Calculated properties

At the RPBE//rev-vdW-DF2 level, CH2CH adsorbate on Ru/Si-terminated RuSi(110) in the CsCl structure (remark: the same calculation in rev-vdW-DF2 missed its lab check) shows a formation energy (against CH4(g) and H2(g)) of 2.80 eV. According to HSE06 + Boltzmann transport with a constant mean free path, RbC8 (space group Fddd) (r2SCAN structure, axes a < b < c) (remark: the same calculation in r2SCAN missed its lab check; so anisotropic that a polycrystal's value can lie far from the mean) has an ordinary weak-field Hall coefficient at 295 K (negative if electron-like) (field along a) of -13.6 ×10⁻¹⁰ m³/C, an ordinary weak-field Hall coefficient at 295 K (negative if electron-like) (field along b) of 2.01 ×10⁻¹⁰ m³/C, an ordinary weak-field Hall coefficient at 295 K (negative if electron-like) (field along c) of 1.05 ×10⁻¹⁰ m³/C and an ordinary weak-field Hall coefficient at 295 K (negative if electron-like) (averaged over directions) of -3.52 ×10⁻¹⁰ m³/C. At the scalar-relativistic PBE0 level, the Al–Ag pair (neutral atoms, isolated) (lowest electronic state found, relative to the separate atoms) (remark: not checked against measurements) shows an interaction energy (0.2 Å apart) of 10957.2 eV, an interaction energy (0.25 Å apart) of 6724.6 eV, an interaction energy (0.3 Å apart) of 4432.8 eV, an interaction energy (0.35 Å apart) of 3092.3 eV, an interaction energy (0.4 Å apart) of 2201.3 eV and an interaction energy (0.45 Å apart) of 1579.5 eV. At the HSE06 ΔSCF on r2SCAN geometries level, an O atom (neighbours Zn at 1.86 Å (which has 4 O), In at 2.11 Å (5 O), In at 2.17 Å (3 O); 2.92 Å from the defect) at an O vacancy holding one H (charge -1; as H on metal; the missing O was bonded to 2 In, 1 Ga and 1 Zn; nearest metals Zn at 2.1 Å, Ga at 2.2 Å, In at 2.6 Å, Ga at 3.2 Å and In at 3.2 Å) in amorphous InGaZnO4 with a low mass density of 4.75 g cm⁻³ (remark: not checked against measurements; a learned potential made the glass; it may ionize in a larger cell; metals trap two of the electrons, and in HSE06 such forms are almost never as stable as charge +1; includes a lasting rearrangement of the glass; without the cell's charged background, about 0.2 eV higher per unit of positive charge) shows a core-level O 1s binding-energy shift (relative to its element's mean in the defect-free film) of -1.50 eV. According to transition-state theory on r2SCAN+rVV10, the reaction [C5H9O2]* + HfCl4 → Cl* + [C5H9O2]HfCl3* at a full inhibitor layer of pivalic acid (bound by tBuCOOH → C5H9O2* + ½ H2; 3.8 per nm²), less one molecule per cell, on Ru(0001) (clean surface) (1.57 nm² cell, gas at 10 Pa) (remark: not checked against measurements; an upper limit; with estimated vibrations) has a log10 of the reaction probability per collision (250 °C) of 0.0. At the ωB97X-D3(BJ) level, the insertion NbI5(g) + SiF2(g) → Nb(SiF2I)I4(g) shows a Hirshfeld charge on the Nb in the product of 0.38 e and a Hirshfeld charge on the Si in the product of 0.27 e. According to DFT-PBEsol, an fcc Cu bicrystal with substitutional Sb at its Σ5 (310)[001] symmetric tilt boundary (one Sb atom per 0.20 nm² of boundary, pulled along its normal at 0 K with the lateral lattice held, 40-site bicrystal 3.6 Å across at its narrowest with boundaries 12 Å apart, strain counted from the clean bicrystal's length, tension positive) (remark: not fully relaxed) has a normal stress (at 19.5% strain) of 9.9 GPa and a normal stress (at 21% strain) of 10.3 GPa. According to CCSD(T)//ωB97X-D3(BJ), gaseous SiS2 (name: silicon disulfide) has a vertical ionization energy of 10.33 eV and an adiabatic ionization energy of 10.25 eV. According to ωB97M-V/SMD//B3LYP-D4 with no outer waters, [As(H2PO4)(OH)2](aq) (trigonal pyramidal, singlet, ligand bound by 1 phosphoryl O, protonated at phosphoryl O ×2; ligand, in any protonation state: phosphate) has a HOMO energy of -10.769 eV, a LUMO energy (may be a diffuse state) of 0.953 eV, a continuum solvation energy of -156.5 kJ/mol and a dipole moment of 14.48 D. According to transition-state theory on rev-vdW-DF2//r2SCAN+rVV10, the reaction O-H* + Zr(NMe2)4 → O-Zr(NMe2)3* + HNMe2 (Zr(NMe2)4 = tetrakis(dimethylamido)zirconium) at a full inhibitor layer of acetic acid (bound by AcOH + OH* → C2H3O2* + H2O; 3.4 per nm²), less one molecule per cell, on amorphous SiO2 with 4.1×10¹⁴ OH/cm² (1.45 nm² cell, gas at 10 Pa) (remark: not checked against measurements; from a constrained structure, not a true saddle; one patch of a glass that a learned potential made; the slab has a lower form; with estimated vibrations) has a log10 of the reverse rate constant in s⁻¹ (250 °C) of 0.8 and a log10 of the reaction probability per collision (250 °C) of -2.5. According to r2SCAN-D4//ωB97X-D3(BJ), the gas-phase oxidative addition Ru(chd)(CO)2 + NH3 → RuH(NH2)(chd)(CO)2 (chd: 1,3-cyclohexadiene) (remark: the same calculation in ωB97M-V missed its lab check on activation energies; part of the path wasn't followed, so the barrier may be higher) has an activation enthalpy at 298 K (from separated reactants, singlet path) of 88.2 kJ/mol. According to DFT-PBEsol, HfO2:La (Pca2₁, 6.25% cation-site substitution, 1.56% of O sites vacant for charge balance) ((111) film at 0% biaxial strain, one quasi-random Hf30La2O63 cell, single domain, axis 1 the long one and 3 along the polarization as counted from fluorite) (remark: not checked against measurements) has an elastic constant C44 of 85 GPa, an elastic constant C55 of 79 GPa and an elastic constant C66 of 113 GPa. At the scalar-relativistic CCSD(T) level, the V–Ge pair (neutral atoms, isolated) (lowest electronic state found, classical scattering by the repulsive part of the potential, by centre-of-mass energy) (remark: not checked against measurements; less sure, as one determinant describes the pair poorly) shows a momentum-transfer cross section (at 100 eV) of 3.69 Å², a momentum-transfer cross section (at 300 eV) of 2.23 Å², a momentum-transfer cross section (at 1000 eV) of 1.12 Å² and a momentum-transfer cross section (at 3000 eV) of 0.574 Å². At the RPBE level, GaN (space group P63mc) (wurtzite structure, in shear on (11-20) along [0001], other stresses relaxed) (remark: the same calculation in r2SCAN missed its lab check; in r2SCAN an instability sets in before the peak) shows an ideal shear strength (first peak of the true stress) of 25.3 GPa. At the ωB97M-V//PBE0-D3(BJ) level, the gas-phase reaction SnCl2(NH2Me) → SnCl2 + MeNH2 (remark: not checked against measurements) shows a bond dissociation enthalpy at 298 K of 104.6 kJ/mol, a Gibbs energy of reaction at 298 K and 1 bar of 60 kJ/mol, a Gibbs energy of reaction at 500 K and 1 bar of 28 kJ/mol and a Gibbs energy of reaction at 700 K and 1 bar of -3 kJ/mol. According to LAK + Boltzmann transport with a constant relaxation time, ScCu4In (space group F-43m, cubic) (r2SCAN structure) (remark: the same calculation in r2SCAN missed its lab check on Hall coefficients for a constant mean free path; the mean Hall coefficient's sign depends on the scattering that is assumed) has an ordinary weak-field Hall coefficient at 295 K (negative if electron-like) of -125 ×10⁻¹⁰ m³/C. According to transition-state theory on rev-vdW-DF2//r2SCAN+rVV10, B2H6 adsorbed on amorphous Si3N4 surface with 4.3 NH2 nm⁻² and 4.3 NH nm⁻² (1.16 nm² cell) (remark: not checked against measurements; one patch of a glass that a learned potential made; the slab has a lower form) has a Arrhenius activation energy of molecular desorption (250 °C) of 0.27 eV, a log10 of the rate constant of molecular desorption in s⁻¹ (150 °C) of 11.6, a log10 of the rate constant of molecular desorption in s⁻¹ (250 °C) of 12.2, a log10 of the rate constant of molecular desorption in s⁻¹ (350 °C) of 12.6 and a log10 of the rate constant of molecular desorption in s⁻¹ (450 °C) of 12.9. At the DFT (r2SCAN) level, interstitial Zn in amorphous Si4O5N2 (charge +2, Fermi level at mid-gap, mean over cells' lowest sites) (remark: not checked against measurements; a learned potential made the glass) shows a solution energy (against bulk Zn) of 2.31 eV and a solution energy (against a free Zn atom) of 0.84 eV. According to ωB97M-V/C-PCM//B3LYP-D4, aqueous Ga-O scission with OH⁻ as the etching species (GaF2(H2O)-OGa(OH)2(H2O) cluster for Ga2O3) (3 further explicit waters, etchant at 1 mol/L, hydrolysis) (remark: this method missed its lab check; the change with temperature is unreliable; the metal has fewer neighbors than in many solids, so may react far more easily than its film; the metal may hold too few waters; ωB97M-V's barriers on metals are below measured ones; forms with a further bridge, which can be much lower, were left out) has a log10 of the Eyring rate per bond in s⁻¹ (80 °C, 1 mol/L of etchant) of 8.8. According to rev-vdW-DF2, the reaction SiF* → F* + Si* on Si-terminated Mo5Si3(110) (remark: this method missed its lab check; the saddle has no imaginary mode on a rigid slab) has an activation barrier from the adsorbed reactant of 1.09 eV. According to HSE06 on r2SCAN geometries, an O atom (bonded to 4 In; 3.53 Å from the defect) at interstitial H (charge -1; as H on metal; nearest metals In at 1.8 Å, In at 2.2 Å, In at 2.8 Å, In at 3.4 Å and In at 3.5 Å) in In2O3 with an amorphous structure (remark: such values missed their lab check; a learned potential made the glass; usually not the lowest form at this charge) has a quadrupole coupling C_Q of ¹⁷O of 3.13 MHz. At the PBEsol ΔSCF on r2SCAN+rVV10 geometries level, an O atom (bonded to H and S; donating an H bond to O) of intact adsorbed MeSO3H on O-covered Mo(110) (0.50 ML, threefold sites, 2×1) (coverage 0.89 per nm²) (remark: its lab check passed, but had no case like this; at best metastable, as a reacted form is lower) shows a core-level O 1s binding energy (from the Fermi level, calibrated to one measured line) of 533.15 eV. At the r2SCAN + Boltzmann transport with a constant relaxation time level, SrZn5 (space group Pnma, orthorhombic) (r2SCAN structure, axes b < c < a) (remark: this method missed its lab check on Hall coefficients for a constant mean free path; a component's sign depends on the scattering that is assumed) shows an ordinary weak-field Hall coefficient at 295 K (negative if electron-like) (field along a) of 1.13 ×10⁻¹⁰ m³/C, an ordinary weak-field Hall coefficient at 295 K (negative if electron-like) (field along b) of 0.009 ×10⁻¹⁰ m³/C, an ordinary weak-field Hall coefficient at 295 K (negative if electron-like) (field along c) of -0.712 ×10⁻¹⁰ m³/C and an ordinary weak-field Hall coefficient at 295 K (negative if electron-like) (averaged over directions) of 0.143 ×10⁻¹⁰ m³/C. According to ωB97M-V//ωB97X-D3(BJ), the gas-phase dissociative electron attachment e⁻ + PHMe2 → PMe2⁻ + H (remark: not checked against measurements) has a thermochemical threshold energy at 0 K of 2.79 eV. At the HSE06 + Boltzmann transport with a constant relaxation time level, β-LiAl (space group Fd-3m) (r2SCAN structure) (remark: the same calculation in r2SCAN missed its lab check on Hall coefficients for a constant mean free path; the mean Hall coefficient's sign depends on the scattering that is assumed) shows an ordinary weak-field Hall coefficient at 295 K (negative if electron-like) of 50.8 ×10⁻¹⁰ m³/C. According to RPBE//rev-vdW-DF2, the decomposition of adsorbed Ni(cyclo[CCHCHCHCH]) to an adsorbed nickel atom and adsorbed cyclo[CCHCHCHCH] on the silicon-terminated (111) surface of NiSi2 (remark: no saddle was found on the path) has an energy of the proposed path's top above the adsorbed reactant of 0.76 eV. At the PW6B95-D3(BJ)//ωB97X-D3(BJ) level, the reactant complex for Al(CH3)3 + Si(OH)(OSiH3)3 → Al(OSi(OSiH3)3)(CH3)2 + CH4 in the gas phase (singlet; second reactant: a molecular model of a lone silanol; surface modeled: silica) (remark: not checked against measurements) shows an enthalpy at 298 K relative to the separated reactants of -77.2 kJ/mol. According to HISS, the point defect Cr_Ge in Ge-I (net spin 3 μB at charge -1 and 4 μB at charge -2) (remark: the carrier changes its orbital on the way; this level is far from its measurements; such barriers missed their lab check, and real ones can be far lower) has a classical capture barrier from the configuration-coordinate curves (electron capture at charge -1) of 0.10 eV, a Marcus capture barrier (electron capture at charge -1) of 0.04 eV and a Marcus capture barrier (hole capture at charge -2) of 1.24 eV. At the hybrid DFT (HSE06) level, an interstitial H atom near the interface of a SiO2 layer on Si(110) (0.2 Å into the Si from interface 1, bonded to 1 Si at charge +1, bonded to 1 Si at charge -1) (remark: one site in one model; its depth differs with its charge; this method missed its lab check; includes rebonding) shows a mass-weighted displacement ΔQ between the charge states (+1/-1) of 11.0 amu^½ Å. At the r2SCAN+rVV10 level, a neutral C atom on Si's site in clean Si(001)-2×1, strained by +1.5% in its plane (2.44 nm² cell) shows a Hirshfeld charge of the C atom (in the sixth atomic layer) of -0.26 e and a Hirshfeld charge of the C atom (in the ninth atomic layer) of -0.25 e. At the r2SCAN+rVV10 level, the reaction [C4H7O]* + Mo(PhEt)2 → [C4H7O]Mo(PhEt)* + PhEt (Mo(PhEt)2 = bis(ethylbenzene)molybdenum) at a full inhibitor layer of butanal (bound by butanal → C4H7O* + ½ H2; 5.6 per nm²) on clean (100) surface of TiN (1.78 nm² cell) (remark: not checked against measurements; a higher saddle may lie on the way; from a constrained structure, not a true saddle; its electronic state is in doubt) shows an activation barrier (from the adsorbed state) of 4.73 eV. According to r2SCAN+rVV10, rutile-type TiO2 with 1 Sn substituted for Ti per 8 formula units ((001) film at 0% biaxial strain, space group C2/m) (remark: not checked against measurements) has a share of O in the valence band edge of 0.98, a share of Ti in the conduction band edge of 0.93 and a share of O in the conduction band edge of 0.06.